Calculated properties

first intermediate in the aqueous cleavage of the Si-Sb bond of SiF3-SbH2 (a cluster model of antimony-doped silicon) by F⁻, 3 further explicit waters, etchant at 1 mol/L, associative path; at this point: adduct / ωB97M-V/SMD//B3LYP-D4 / Si-Sb Wiberg bond order (bond to the leaving group): 0.91 / intrinsic atomic orbital charge on the central Si: 1.67 e / intrinsic atomic orbital charge on the leaving Sb: 0.09 e